First-principles data

a free-standing (101) film of 4 cation layers cut from tetragonal (P42/nmc) HfO2, indexed on a 3.6 × 3.6 × 5.2 Å cell, bare by HSE06 on r2SCAN+rVV10 geometries (remark: not checked against measurements; the k-mesh can miss a band edge) => electron affinity (from the bulk band edge, mean of both faces) 2.11 eV
vacuum-separated ZrO2 (110) slab containing 10 cation layers and constructed from the monoclinic structure (space group P21/c), zero adsorbate coverage by r2SCAN+rVV10 (remark: not checked against measurements; the k-mesh can miss a band edge) => electron affinity (from the bulk band edge, mean of both faces) 1.96 eV
unsupported 6-cation-layer Hf0.5Zr0.5O2 (110) slab cleaved from the tetragonal P42/nmc phase, indexed with a = 3.6 Å, b = 3.6 Å, c = 5.2 Å, alternating Hf/Zr layers, coverage of 3 H2O per 26 Å² surface cell on each side by one-shot HSE06 on r2SCAN+rVV10 orbitals and geometries (remark: not checked against measurements; some molecules are loosely bound and turn easily; sensitive to the arrangement of H; the k-mesh can miss a band edge) => electron affinity (from the bulk band edge, face with the higher vacuum level) 1.04 eV, electron affinity (from the bulk band edge, face with the lower vacuum level) 0.72 eV